First-principles data

1. ZrCo3Si2 [P6/mmm], neutral C interstitial, 36-atom cell, from the pure elements: SOGGA11 (remark: doubtful: it includes the strain energy of another functional's geometry) defect formation enthalpy ΔH_f 1.3 eV
2. wurtz-stannite AgCd₂GaSe₄, neutral Se vacancy (site 2 of 3), pure-element reservoirs, 32-atom supercell: PET-MAD-S 1.6 (machine-learned potential) defect formation enthalpy ΔH_f 2.7 eV
3. CdSn₂S₃ [No. 44], neutral Cd vacancy, pure-element reservoirs, 30-atom supercell: r2SCAN+rVV10 defect formation enthalpy ΔH_f 1.9 eV
4. Ca₂NBr [No. 166], neutral Ca vacancy, pure-element reservoirs, 28-atom supercell: DFT (PBEsol) defect formation enthalpy ΔH_f 5.2 eV
5. Fe₂Co₂PtNi₃ [No. 25], neutral Co vacancy (next to 2 Co, 4 Fe, 4 Ni and 2 Pt), pure-element reservoirs, 32-atom supercell: DFT (PBEsol) defect formation enthalpy ΔH_f 1.8 eV
6. Zr₂Cu₂Ga₃ [No. 11], neutral H interstitial, pure-element reservoirs, 28-atom supercell: r2SCAN meta-GGA defect formation enthalpy ΔH_f -0.1 eV
7. RhCoZnGa [No. 216], neutral Ga-on-Rh antisite, pure-element reservoirs, 32-atom supercell: DFT-LDA (remark: doubtful: it includes the strain energy of another functional's geometry) defect formation enthalpy ΔH_f 1.4 eV
8. Ni₃AuIn₂ [No. 187], neutral In vacancy (9-fold site), pure-element reservoirs, 36-atom supercell: TM (remark: doubtful: it includes the strain energy of another functional's geometry) defect formation enthalpy ΔH_f 3.4 eV
9. CaYAu₂Ga₄ [No. 38], neutral Ga vacancy (site 1 of 2), pure-element reservoirs, 32-atom supercell: PET-OMat-S (machine-learned potential) defect formation enthalpy ΔH_f 1.1 eV
10. Mg₂Pt₃Si [No. 166], neutral Mg vacancy, pure-element reservoirs, 24-atom supercell: DFT (PBEsol) defect formation enthalpy ΔH_f 2.0 eV
11. ZrPtGa [No. 194], neutral Ga vacancy, pure-element reservoirs, 36-atom supercell: DFT (PBEsol) (remark: doubtful) defect formation enthalpy ΔH_f 2.6 eV
12. Sn2Si3 [I-4m2], neutral Sn-on-Si antisite (site 2 of 3), 30-atom cell, Si-rich: SOGGA11 (remark: doubtful: it includes the strain energy of another functional's geometry) defect formation enthalpy ΔH_f -0.4 eV
13. AgH₂SO₅ [No. 2], neutral H vacancy (site 1 of 2), pure-element reservoirs, 36-atom supercell: r2SCAN+D3(BJ)-ATM defect formation enthalpy ΔH_f 2.0 eV
14. SrCaPd₄In₂ [No. 187], neutral Pd vacancy (11-fold site), pure-element reservoirs, 32-atom supercell: r2SCAN+SOC (remark: doubtful: it includes the strain energy of another functional's geometry) defect formation enthalpy ΔH_f 1.1 eV
15. MgCdZn₂O₄ [No. 160], neutral Cd vacancy, pure-element reservoirs, 32-atom supercell: PBEsol+D3(BJ) (remark: doubtful: it includes the strain energy of another functional's geometry) defect formation enthalpy ΔH_f 5.4 eV
16. VB [Pnma], neutral V vacancy, 32-atom cell, V-rich: DFT (PBEsol) defect formation enthalpy ΔH_f 5.1 eV
17. YCu₄P₂ [No. 136], neutral Cu-on-Y antisite, pure-element reservoirs, 28-atom supercell: PET-OMAD-S (machine-learned potential) defect formation enthalpy ΔH_f 4.2 eV
18. Y₄Ag [No. 87], neutral interstitial Ag, Ag-rich limit, 25-atom supercell: DFT (PBEsol) defect formation enthalpy ΔH_f 0.8 eV
19. HfVMo14 [Cmmm], neutral Mo vacancy (site 2 of 6), 32-atom cell, from the pure elements: DFT (PBEsol) defect formation enthalpy ΔH_f 3.7 eV
20. Co₂Pd₃Ni₃ [No. 8], neutral Ni-on-Pd antisite (next to 4 Co, 5 Ni and 3 Pd), pure-element reservoirs, 24-atom supercell: DFT (PBEsol) defect formation enthalpy ΔH_f 0.0 eV
21. In₆As₅Sb [No. 5], neutral Sb-on-In antisite (site 2 of 3), pure-element reservoirs, 36-atom supercell: DFT (PBEsol) (remark: doubtful) defect formation enthalpy ΔH_f 1.5 eV
22. In₈N₇As [No. 6], neutral In vacancy (site 5 of 8), pure-element reservoirs, 32-atom supercell: DFT (PBEsol) (remark: doubtful: the cell, or its vacuum, may be too small for this result) defect formation enthalpy ΔH_f 4.4 eV
23. V₆IrGa [No. 200], neutral vanadium-on-Ir antisite, pure-element reservoirs, 32-atom supercell: r2SCAN meta-GGA defect formation enthalpy ΔH_f 2.1 eV
24. La6CO5 [C2/m], neutral O interstitial, 36-atom cell, from the pure elements: SevenNet-0 (machine-learned potential) defect formation enthalpy ΔH_f -4.4 eV